DFT results

Crystal; Space group; Case; Functional; Remark; Result
zincite (zinc oxide); -; Ir_Zn, ground-state structure at each charge state q; DD-r2SCAN; not checked against measurements; "lowest principal value of the defect elastic dipole, q = +3, Fermi energy at the valence-band maximum (expansion positive) 11.9 eV; intermediate principal value of the elastic dipole tensor (positive = expansive) for charge state +3, Fermi level at the VBM 19.2 eV; highest principal component of the elastic dipole tensor, P_max (charge state +3, Fermi level at the valence band maximum, positive for expansion of the host) 19.2 eV"
bare (0001)-oriented Ru; -; "band of the bend of CH bonded to two C and Ru (the 5th highest in wavenumber of 7 such; one mode per cell) at the reacting site after the step C5H5* → C5H4* + H* (earlier: Cp is adsorbed alone), slab model with a cell area of 1.0 nm²"; PBEsol; "not checked against measurements; the product may have lower forms"; infrared intensity per cell for polarization perpendicular to the surface 0.0 km/mol
amorphous oxide of Ga and Zn in the atomic ratio 5:1; -; "Ga atom (bonded to 4 O; 3.76 Å from the defect) at interstitial H (charge -1; as a hydroxyl; nearest metals Ga at 2.4 Å, Ga at 2.5 Å, Ga at 2.6 Å, Ga at 3.1 Å and Ga at 3.2 Å)"; HSE06 on r2SCAN geometries; "such values missed their lab check; a learned potential made the glass; metals trap two of the electrons; includes a lasting rearrangement of the glass"; gallium-71 quadrupolar coupling C_Q -18.2 MHz
glassy GeSe2; -; reaction Se-Se + HCl → Se-Cl + H-Se of one molecule with one Se-Se bond, at one typical 2.35 Å bond, attacked Se bonded to 1 Se and 1 Ge, leaving Se bonded to 1 Se and 1 Ge at 96° to the bond; r2SCAN+rVV10; "barely checked against measurements; a learned potential made the glass; other bonds change too; probably about 0.2 eV too low, to judge by coupled cluster on molecules; the highest of 2 saddles; the attacked bond doesn't fully break"; "saddle-point energy (isolated molecule + pristine glass taken as zero) 1.32 eV; ΔE‡ relative to the molecule's lowest minimum beside the bond 1.57 eV"
monoclinic gallium oxide; -; Zn_Ga–Zr_Ga pair, charge +1, spin 1/2, on the Ga site with 4 O at a mean 1.84 Å and the Ga site with 6 O at a mean 2.00 Å, about C1 symmetry, nucleus: O with 3 Ga at 1.87 to 2.03 Å, 2.38 Å from the atom with the most spin; HSE06; -; "¹⁷O isotropic hyperfine coupling constant -55.6 MHz; anisotropic ¹⁷O hyperfine coupling constant b (A∥ = a + 2b) -42.8 MHz; ¹⁷O nuclear quadrupole coupling e²Qq/h 0.92 MHz; ηQ 0.07; spin density integrated over the atom's Voronoi cell 0.254 electrons; spin-up minus spin-down s occupation in the atom's PAW sphere 0.009 electrons"
a-InGaZnO4 terminated by OH at an areal density of 6.9 nm⁻²; -; "band of the bend of OH bonded to Ga and In (mixed with the bend of OH bonded to Ga; the lower in wavenumber of 2 such; one mode per cell) at the reacting site after the step O-AlCl2* + H2O → O-AlCl(OH)* + HCl (earlier: AlCl3 monomer binds at O-H and loses Cl as HCl), slab model with a cell area of 1.2 nm²"; rev-vdW-DF2; "such values missed their lab check in r2SCAN+rVV10; one small patch, and a learned potential made the glass; the product may have lower forms"; ν̃_harm 875 1/cm
diamond-cubic germanium; -; In_Ge–V_Ge pair, at the measured lattice, charge -2, spin 1/2, about C2h symmetry, nucleus: Ge with 3 Ge at 2.46 to 2.49 Å and 1 In at 2.83 Å, 3.74 Å from the atom with the most spin, mean of 2 alike; PBEsol on HSE06 geometries; "probably depends on the cell's size; sensitive to the k-mesh"; spin density integrated over the atom's Voronoi cell 0.002 electrons
α-quartz germanium dioxide; P3121; N_O–H_i pair, charge 0, atom: Ge with 3 O at 1.76 Å and 1 N at 1.81 Å, 1.8 Å from the defect; r2SCAN ΔSCF; such values missed their lab check; "ΔBE(Ge 2p) vs. defect-free bulk -0.25 eV; initial-state term of ΔEB(Ge 2p) (defective minus perfect crystal) -0.15 eV; final-state term of the Ge 2p CLS (referenced to the defect-free bulk) -0.10 eV"
monoclinic zirconia; P21/c; N_O–Y_Zr pair, ground-state structure at each charge state q; HSE06; "the supercell may bias an open shell's anisotropy; not checked against measurements"; "formation energy shift per percent of tensile biaxial (001) strain, q = +1, at EF = EV -161 meV/%; formation energy change per unit tensile strain under [100] uniaxial stress, q = +1, EF at the valence band maximum -72 meV/%"
amorphous oxide of In and Ga in the atomic ratio 1:1; -; In atom (bonded to 6 O at 2.07 to 2.36 Å), melt-quench model no. 8, without defects; LAK on r2SCAN geometries; "such values missed their lab check, which had only other elements; a learned potential made the glass"; nuclear quadrupole interaction constant C_Q(¹¹⁵In) 179 MHz
freestanding Hf0.5Zr0.5O2 membrane with (101) faces and 8 cation layers, derived from the polar oIII polymorph (Pca2_1); -; polar c axis, layer-by-layer Hf/Zr ordering, 1 adsorbed NH3 per face per 37 Å² surface unit cell; r2SCAN+rVV10; "not checked against measurements; the bare film is only metastable; it may have no barrier to the lower form; sensitive to the arrangement of H; only metastable"; shift in bulk-based ionization potential from the bare-slab value (averaged over both surfaces) -0.18 eV
bare monoclinic HfO2(001); -; Mo atom (bonded to 6 F, and to O of the surface) of intact adsorbed MoF6, coverage 0.95 per nm²; r2SCAN ΔSCF on r2SCAN+rVV10 geometries; "not checked against measurements; the surface is metastable, as it has a lower form; partly dissociated, with a bond stretched by over 18%; at best metastable, as a reacted form is lower; a bond of the surface opens; less sure for a transition metal in a compound"; initial-state contribution to the Mo 3d5/2 core-level shift relative to Mo bonded to 6 F in gas-phase MoF6 -0.96 eV
amorphous oxide with a metal composition of In:Ga:Zn = 3:1:1; -; "In atom (bonded to 5 O; 3.17 Å from the defect) at an O vacancy holding one H (charge -1; as H on metal; the missing O was bonded to 3 In and 1 Ga; nearest metals Ga at 1.6 Å, In at 1.8 Å, In at 2.3 Å, In at 2.7 Å and In at 3.4 Å)"; HSE06 on r2SCAN geometries; "such values missed their lab check, which had only other elements; a learned potential made the glass; metals trap two of the electrons, and in HSE06 such forms are almost never as stable as charge +1"; nuclear quadrupole interaction constant C_Q(¹¹⁵In) 212 MHz
polar orthorhombic (Pca21) HfO2 with Ca on 3.12% of the cation sites and Ta on 6.25% of the cation sites; -; relaxed lattice parameters and positions (zero stress), one Hf29Ta2CaO64 SQS, no configurational averaging; HSE06; -; "εr^S (static, mean) 21.4; static dielectric constant for E ∥ a (long axis), clamped cell 18.9; clamped static relative permittivity along b 23.5; static dielectric constant parallel to the polarization axis c at constant strain 21.9"
amorphous Al2O3 film on a monolayer of WSe2; -; "O atom (bonded to 1 H at 0.97 Å and 2 Al at 1.78 to 2.04 Å; 0.0 Å from the defect's centre; 1.7 Å into the amorphous Al2O3 from the interface) at an O dangling bond (backed by one Al) (charge -1; 1.7 Å into the amorphous Al2O3 from the interface) in a stack"; r2SCAN ΔSCF on HSE06+D3(BJ) geometries; "atoms' shifts narrowly missed their lab check; one small model of the interface; includes a wider rearrangement of the stack; a bond of the stack has broken; the defect has rebonded away from its first site"; O 1s core-level shift (CLS) referenced to the same atom in the defect-free cell 0.36 eV
sapphire (alumina); -; Mo_Al, total magnetic moment 2 μB for q = +1 and 3 μB for q = 0; HISS; such barriers missed their lab check, and real ones can be far lower; "classical hole-capture energy barrier from the crossing of the configuration-coordinate curves, initial charge 0 1.73 eV; Marcus barrier height for hole trapping at the defect with charge 0 1.60 eV"